DFT results

Formula & Symmetry & System & Theory & Remark & Result \\
\hline
B2 MgAu & Pm-3m & - & HSE06 & not checked against measurements & ρλ at constant λ 8.83 ×10⁻¹⁶ Ω m² \\
orthorhombic TiIrSi & Pnma & at the r2SCAN equilibrium geometry, lattice constants ordered b < a < c & PBEsol & - & a-axis ρ₀λ figure of merit in the constant-mean-free-path approximation 22.0 ×10⁻¹⁶ Ω m²; resistivity–mean free path product for transport along b, constant-λ approximation 17.6 ×10⁻¹⁶ Ω m²; ρλ along the c axis at constant λ 14.4 ×10⁻¹⁶ Ω m²; ratio λ/⟨σ⟩ of mean free path to direction-averaged conductivity (constant λ) 17.5 ×10⁻¹⁶ Ω m² \\
B19 MoIr & Pmma & at the r2SCAN equilibrium geometry, lattice constants ordered b < a < c & r2SCAN+SOC & - & a-axis ρ₀λ figure of merit in the constant-mean-free-path approximation 7.53 ×10⁻¹⁶ Ω m²; resistivity–mean free path product for transport along b, constant-λ approximation 6.29 ×10⁻¹⁶ Ω m²; ρλ along the c axis at constant λ 8.58 ×10⁻¹⁶ Ω m²; ratio λ/⟨σ⟩ of mean free path to direction-averaged conductivity (constant λ) 7.35 ×10⁻¹⁶ Ω m² \\
YPd5Al2 & I4/mmm & r2SCAN structure & LAK & - & a-axis ρ₀λ figure of merit in the constant-mean-free-path approximation 17.0 ×10⁻¹⁶ Ω m²; ρλ along the c axis at constant λ 37.0 ×10⁻¹⁶ Ω m²; ratio λ/⟨σ⟩ of mean free path to direction-averaged conductivity (constant λ) 20.7 ×10⁻¹⁶ Ω m² \\
Zr5SiSb3 & P63/mcm & r2SCAN structure & HSE06 & - & a-axis ρ₀λ figure of merit in the constant-mean-free-path approximation 37.2 ×10⁻¹⁶ Ω m²; ρλ along the c axis at constant λ 19.7 ×10⁻¹⁶ Ω m²; ratio λ/⟨σ⟩ of mean free path to direction-averaged conductivity (constant λ) 28.7 ×10⁻¹⁶ Ω m² \\
YCd3 & Cmcm & r2SCAN structure, axes c < a < b & PBEsol & - & a-axis ρ₀λ figure of merit in the constant-mean-free-path approximation 19.4 ×10⁻¹⁶ Ω m²; resistivity–mean free path product for transport along b, constant-λ approximation 17.7 ×10⁻¹⁶ Ω m²; ρλ along the c axis at constant λ 11.9 ×10⁻¹⁶ Ω m²; ratio λ/⟨σ⟩ of mean free path to direction-averaged conductivity (constant λ) 15.6 ×10⁻¹⁶ Ω m² \\
tetragonal BaCd$_{11}$ & I4$_1$/amd & after r2SCAN structural relaxation & r2SCAN+SOC & - & a-axis ρ₀λ figure of merit in the constant-mean-free-path approximation 28.3 ×10⁻¹⁶ Ω m²; ρλ along the c axis at constant λ 35.0 ×10⁻¹⁶ Ω m²; ratio λ/⟨σ⟩ of mean free path to direction-averaged conductivity (constant λ) 30.3 ×10⁻¹⁶ Ω m² \\
orthorhombic Y$_2$Pt & Pnma & at the r2SCAN equilibrium geometry, lattice constants ordered b < a < c & LAK & - & a-axis ρ₀λ figure of merit in the constant-mean-free-path approximation 38.3 ×10⁻¹⁶ Ω m²; resistivity–mean free path product for transport along b, constant-λ approximation 15.1 ×10⁻¹⁶ Ω m²; ρλ along the c axis at constant λ 23.1 ×10⁻¹⁶ Ω m²; ratio λ/⟨σ⟩ of mean free path to direction-averaged conductivity (constant λ) 22.1 ×10⁻¹⁶ Ω m² \\
hexagonal Zr$_5$CSb$_3$ & P6$_3$/mcm & after r2SCAN structural relaxation & r2SCAN+SOC & - & a-axis ρ₀λ figure of merit in the constant-mean-free-path approximation 37.2 ×10⁻¹⁶ Ω m²; ρλ along the c axis at constant λ 19.0 ×10⁻¹⁶ Ω m²; ratio λ/⟨σ⟩ of mean free path to direction-averaged conductivity (constant λ) 28.2 ×10⁻¹⁶ Ω m² \\
Zr5GeSb3 & P63/mcm & r2SCAN structure & r2SCAN & - & a-axis ρ₀λ figure of merit in the constant-mean-free-path approximation 31.5 ×10⁻¹⁶ Ω m²; ρλ along the c axis at constant λ 18.0 ×10⁻¹⁶ Ω m²; ratio λ/⟨σ⟩ of mean free path to direction-averaged conductivity (constant λ) 25.2 ×10⁻¹⁶ Ω m² \\
tetragonal HfGa$_2$ & I4$_1$/amd & after r2SCAN structural relaxation & LAK & - & a-axis ρ₀λ figure of merit in the constant-mean-free-path approximation 15.6 ×10⁻¹⁶ Ω m²; ρλ along the c axis at constant λ 31.2 ×10⁻¹⁶ Ω m²; ratio λ/⟨σ⟩ of mean free path to direction-averaged conductivity (constant λ) 18.7 ×10⁻¹⁶ Ω m² \\
hexagonal Zr$_5$Sn$_3$B & P6$_3$/mcm & after r2SCAN structural relaxation & LAK & - & a-axis ρ₀λ figure of merit in the constant-mean-free-path approximation 46.8 ×10⁻¹⁶ Ω m²; ρλ along the c axis at constant λ 12.2 ×10⁻¹⁶ Ω m²; ratio λ/⟨σ⟩ of mean free path to direction-averaged conductivity (constant λ) 24.1 ×10⁻¹⁶ Ω m² \\